crystal, symmetry, case, observed, theory, remark, result
CsGaH4 (100), "Pnma, #62", 9.9 Å thick, -, DFT-r2SCAN, "doubtful: the cells may differ in a second way, such as a distortion that only some of them made, so their differences needn't come from the stated change", theoretical bandgap energy 5.2 eV
Hf2Ir2Co2ZnIn, "P-4m2, #115", -, -, DFT-PBEsol, -, mean atomic volume 15 Å^3/atom
Pb2CdSeTe2, C2/m, -, -, PET-OMat-S (machine-learned potential), -, isotropic shear modulus μ (Hill approximation) 14.96 GPa; E_Hill 38.32 GPa; Poisson's ratio (Hill) 0.281; isotropic aggregate V_P 2.567 km s⁻¹; polycrystalline shear wave velocity 1.416 km s⁻¹; θ_D from elastic constants 148.1 K
potassium silver trifluoride (KAgF3), "Pnma, #62", "(001)-oriented surface, 12.0 Å thick", -, r2SCAN+SOC, doubtful: it includes the strain energy of another functional's geometry, surface energy γ 0.3 J/m2
NiNbO4 (001), "C2/m, #12", 12.2 Å thick, -, optPBE-vdW, -, theoretical bandgap energy 0.0 eV
titanium monosulphide (TiS), "P-6m2, #187", "nitrogen substituting for sulfur, 1 out of 18", -, MACE-MPA-0 (machine-learned potential), -, substitutional energy 1.2 eV
magnesium titanium trioxide (MgTiO3), "P-1, #2", "(100)-oriented surface, 10.0 Å thick", -, HISS, -, E_vac − E_CBM 1.2 eV
InGa2AlAs4, "I-4, #82", "neutral indium self-interstitial, 40-site supercell", -, DFT-r2SCAN, -, largest host-atom relaxation distance 1.485 Å
Ni2CuAl4 (10-11), "R-3m, #166", 10.4 Å thick, -, r2SCAN-L, doubtful: it includes the strain energy of another functional's geometry, surface energy γ 1.8 J/m2
MgSc5Ir4 (110), "P4/mmm, #123", 6.6 Å thick, -, DFT-PBEsol, -, surface energy γ 1.7 J/m2
Y2ScZn, "P4mm, #99", "lutetium substituting for yttrium (next to 1 Sc, 8 Y and 4 Zn), 1 out of 16", -, DFT-PBEsol, -, substitutional energy 0.0 eV
Sc2InN, "P63/mmc, #194", -, -, DFT-PBEsol, -, c33 209.2 GPa; c44 63.00 GPa; Poisson's ratio (Hill) 0.231; isotropic aggregate V_P 6.110 km s⁻¹; polycrystalline shear wave velocity 3.616 km s⁻¹; θ_D from elastic constants 466.3 K
Ta2N, P-31m, "(11-20) surface, 7.9 Å film", "bulk Ta2N (hexagonal, P63/mmc): band gap 0 eV (metallic, no gap)", DFT-HSE06, -, theoretical bandgap energy 0.0 eV
WMo9, P4/mmm, "(101) surface, 9.2 Å film", -, r2SCAN+SOC, doubtful: it includes the strain energy of another functional's geometry, surface energy γ 3.5 J/m2
Mg12PtIn3, P4/mmm, -, -, DFT-HSE06, -, average DOS within approximately ±0.4 eV of the Fermi level 0.367 states/eV per atom
CuAlSSe (010), "Cc, #9", 3.8 Å thick, -, DFT-PBEsol, -, surface energy γ 0.4 J/m2
InSb3SeTe5, R3m, -, -, mBEEF, -, average DOS within approximately ±0.4 eV of the Fermi level 0.139 states/eV per atom
Na2Cu2CrTe4 (010), "C2/m, #12", 5.9 Å thick, -, DFT-HSE06, -, net magnetization 0.4 μB/atom
ScHfAu4, "P4/mmm, #123", -, -, PET-OMAD-S (machine-learned potential), without LO-TO splitting, ω_max(Γ) 231 cm^-1
Rh2AgZn3, "P4/mmm, #123", "neutral silver on the rhodium site, 24-site supercell", -, vdW-DF-cx, -, average DOS within approximately ±0.4 eV of the Fermi level 0.286 states/eV per atom
cadmium(II) telluride (CdTe), "Pnma, #62", "(001)-oriented surface, 11.5 Å thick", -, DFT-HSE06, -, mean NN distance 2.800 Å; extent of the slab's atomic coordinates along the surface normal 9.869 Å; min. internuclear distance 2.720 Å
Zr4MoGa3, I4/mcm, -, -, DFT-r2SCAN, -, average DOS within approximately ±0.4 eV of the Fermi level 0.865 states/eV per atom; isotropic shear modulus μ (Hill approximation) 51.07 GPa; E_Hill 135.6 GPa; c11 225.3 GPa; c12 101.0 GPa; c13 79.53 GPa
Rh3Ni (110), "Pmmm, #47", 6.5 Å thick, -, DFT-r2SCAN, doubtful, surface energy γ 2.0 J/m2
Ti3Mo2Ni, "P4/mmm, #123", -, -, DFT-HSE06, -, formation energy from the elements -0.1 eV/atom